DFT results

We ran rev-vdW-DF2 on RuCl(CO) adsorbed on Al/Ru-terminated RuAl(110) and found that its shortest adsorbate-to-substrate Ru–Al bond distance is 2.44 Å, its shortest adsorbate-surface Ru-Ru bond length is 2.68 Å, its shortest adsorbate-to-substrate C–Ru bond distance is 2.02 Å, its shortest adsorbate-to-substrate C–Al bond distance is 2.37 Å, its shortest adsorbate-to-substrate O–Ru bond distance is 2.24 Å and its shortest adsorbate-to-substrate Cl–Ru bond distance is 2.44 Å.